| Formula | Space group | System | Method | Result |
|---|---|---|---|---|
| trigonal VCa2O3 | #164 | - | Meep, on r²SCAN+U with the gap of HSE06 | wire-grid polarizer extinction ratio at 193 nm 10.3 dB; wire-grid polarizer transmittance at 193 nm 52 % |
| Li4Co3Sn3Nb2O16 | Cm | - | r²SCAN+U, with HSE06's ε∞ | total (electronic + ionic) dielectric constant 14 |
| tetragonal NbAs | #109 | (110) slab | r²SCAN+rVV10 | WF 4.0 eV |
| rhombohedral AlZnPS | #160 | - | r2SCAN meta-GGA | shear modulus 44 GPa; modulus of elasticity 112 GPa |
| orthorhombic WCr2O6 | #60 | - | r²SCAN+U+rVV10 | bulk modulus K 198 GPa |
| monoclinic InAgSeS | #9 | - | r²SCAN+rVV10, quasi-harmonic to first order | αc (300 K, r²SCAN) 1.5 ppm/K |
| Ba6Bi3O2 | I4/mmm | - | r²SCAN+rVV10 | calculated density 6.17 g/cc; energy above the lowest-energy combination of other phases 64 meV/atom; cohesion energy 4.20 eV/atom; density of states at the Fermi level 0.54 per eV per atom |
| monoclinic BaTe3O7 | #14 | - | r²SCAN, without spin-orbit coupling, averaged at 300 K, over all directions | direction-averaged hole mass 15.17 m_0 |
| rhombohedral SnCdF6 | #148 | - | r2SCAN meta-GGA | shear modulus 16 GPa; modulus of elasticity 37 GPa |
| tetragonal Pt3SrAs | #99 | - | the Boltzmann equation for a metal (r²SCAN, scaled by Ziman's formula, with PBEsol's spin-orbit correction) | phonon contribution to the resistivity at 77 K from Ziman's formula with the r2SCAN functional and any spin-orbit coupling (SOC) correction 9.96 μΩ-cm |
| Hf5NbC6 | C2/m | - | r2SCAN meta-GGA | calculated density 11.95 g/cc; energy above the lowest-energy combination of other phases -4 meV/atom; cohesion energy 8.02 eV/atom; density of states at the Fermi level 0.16 per eV per atom |
| Sr2Ni | C2/m | - | r²SCAN+rVV10 | ratio of the two largest principal plasma energies (smaller/larger) 0.83; planar-surface αs 44 %; visible light transmittance of a film 10 nm thick 45 %; quasi-static Q_LSPR (−ε1/ε2) at 633 nm 0.36; power reflection coefficient at 633 nm 49 %; reflectance contrast between polarisations at 633 nm 7 points |